compound & symmetry & case & method & remark & result \\
\hline
Ti4FeZn3O12 & R3 & - & r²SCAN & the magnetic order is undecided & magnetic moment 0.20 μB/atom \\
Cu4Tl3KO4 & Cm & temperature: 300, bands: hse06, carriers: holes, doping: 19 & AMSET without the carriers' screening of phonons (r²SCAN's bands fitted to HSE06's, with spin-orbit coupling) & - & Seebeck coefficient with 10¹⁹ holes per cm³ at 300 K by AMSET 358 μV/K; peak power factor with holes at 300 K by AMSET 2.8 μW/(cm K²); peak power factor with holes at 300 K by AMSET along the best axis 4.7 μW/(cm K²); ratio of the best axis's peak power factor with holes at 300 K by AMSET to the worst axis's at that doping 3.7; peak figure of merit with holes at 300 K for an assumed lattice 0.07 \\
SnIr4Ti3HfSb3 & P-43m & - & r²SCAN & - & volume 19.8 Å³/atom \\
vanadium(IV) oxide (VO2) & P42nm & - & r²SCAN & - & resistivity times mean free path 19.3 10⁻¹⁶ Ω m²; resistivity times mean free path, along the best axis 17.5 10⁻¹⁶ Ω m²; resistivity times mean free path, along the worst axis 24.2 10⁻¹⁶ Ω m²; spin polarisation of the current, negative for the minority spin 100 % \\